Calculated properties

Crystal; Space group; experiment; Method; Result
Cs2Hg2CdGeTe6; C2/c; -; r2SCAN+rVV10; "density 5.74 g/cm³; energy above competing phases 16 meV/atom; cohesive energy 2.50 eV/atom"
KPd2Se3; P-3m1; -; r2SCAN+rVV10; "density 5.39 g/cm³; energy above competing phases 8 meV/atom; cohesive energy 3.64 eV/atom"
Ca2Bi; I4/mmm; -; r2SCAN+rVV10; "density 4.91 g/cm³; energy above competing phases -6 meV/atom; cohesive energy 3.26 eV/atom"
TiW3; Fm-3m; -; r²SCAN; "density 15.77 g/cm³; energy above competing phases 35 meV/atom; cohesive energy 7.19 eV/atom; states at Fermi level 0.78 per eV per atom"
PrFeO4; P21/c; -; r²SCAN; density 6.22 g/cm³
Be16BC7; Fm-3m; -; r²SCAN; "density 2.41 g/cm³; energy above competing phases 40 meV/atom; cohesive energy 5.23 eV/atom; states at Fermi level 0.10 per eV per atom"
BiRhTe; P213; BiRhTe (pyrite type): density = 10.61 g/cm³ (298 K, X-ray density); r²SCAN; "density 10.31 g/cm³; energy above competing phases -73 meV/atom; cohesive energy 3.75 eV/atom"
Si3C4; Pbam; -; r2SCAN+rVV10; "density 3.13 g/cm³; energy above competing phases 93 meV/atom; cohesive energy 6.65 eV/atom; states at Fermi level 0.02 per eV per atom"
Be2Mn2Al3Ir5Se16; P2/m; -; r²SCAN; "density 7.12 g/cm³; energy above competing phases 56 meV/atom; cohesive energy 4.27 eV/atom"
Rh3GaPb2; P6/mmm; -; r²SCAN; "density 11.07 g/cm³; energy above competing phases 194 meV/atom; cohesive energy 4.29 eV/atom; states at Fermi level 0.70 per eV per atom"
BaBi7O; P-3m1; -; r²SCAN; "density 8.52 g/cm³; energy above competing phases 41 meV/atom; cohesive energy 2.89 eV/atom; states at Fermi level 0.097 per eV per atom"
Zn3SbI3; Pmn21; -; r²SCAN; "density 4.82 g/cm³; energy above competing phases 100 meV/atom; cohesive energy 1.91 eV/atom; states at Fermi level 0.10 per eV per atom"
GaAl2BO6; Pna21; -; r²SCAN; "density 4.47 g/cm³; energy above competing phases 30 meV/atom; cohesive energy 6.13 eV/atom"
Ni5Al4Ge; R-3m; -; r²SCAN; "density 6.68 g/cm³; cohesive energy 4.70 eV/atom; states at Fermi level 0.358 per eV per atom"
Sc8O7; P4332; -; r²SCAN; "density 4.42 g/cm³; energy above competing phases 78 meV/atom; cohesive energy 6.40 eV/atom; states at Fermi level 0.54 per eV per atom"
Li2Ti3Pd2AuIn2Al; I-4m2; -; r²SCAN; "density 7.47 g/cm³; energy above competing phases 45 meV/atom; cohesive energy 3.88 eV/atom"